DFT results

ordered Ga$_{0.5}$Al$_{0.5}$P$_{0.5}$Sb$_{0.5}$ (P3m1)
functional: PET-OMAD-S (machine-learned potential)
remark: without LO-TO splitting
highest-frequency Γ mode without LO–TO splitting: 402 1/cm

epsilon-Au$_3$In, gallium on the indium site, with 25% gallium
functional: DFT (LDA)
remark: doubtful
density of electronic states g(E) within roughly 0.4 eV on either side of the Fermi level: 0.318 states/eV per atom

wurtzite beryllium oxide, (10$\bar{1}$0)-oriented surface, 4.7 Å thick layer
functional: PBE0@PBE
calculated lowest direct bandgap: 7.769 eV
experiment: bulk BeO (P63mc): band gap 10.6 eV

AuIn$_2$Sn$_2$ (Fmm2)
functional: DFT-r2SCAN
remark: doubtful
density of electronic states g(E) within roughly 0.4 eV on either side of the Fermi level: 0.445 states/eV per atom